Zr4TiMg5 (P4/mmm) (-1% biaxial strain in the (001) plane) was studied in r2SCAN meta-GGA, where its electronic density of states near the Fermi level (within about 0.2 eV) equals 0.598 states/eV per atom, its energy relative to the unstrained structure equals 0.820 meV per atom and its average in-plane normal stress (+ tensile, − compressive) equals -0.587 GPa.
Within AM05, Mg2NiLi (Fm-3m) is found to have an electronic density of states near the Fermi level (within about 0.2 eV) of 0.481 states/eV per atom and an average electron speed at the Fermi level of 6.523 10⁵ m/s.
aluminum diboride (AlB2) (P6/mmm, no. 191) (uniaxially strained by +3% along [11-20]) was studied in r2SCAN meta-GGA, where its electronic density of states near the Fermi level (within about 0.2 eV) equals 0.116 states/eV per atom, its energy relative to the unstrained structure equals 13.31 meV per atom and its uniaxial normal stress (compression negative) equals 16.36 GPa.
Within r2SCAN meta-GGA, Tm2PdPtAs2 (P-4m2, no. 115) (remark: doubtful: the average over energy may be far from the value at the Fermi level itself, and can even change the other way) is found to have an electronic density of states near the Fermi level (within about 0.2 eV) of 1.048 states/eV per atom.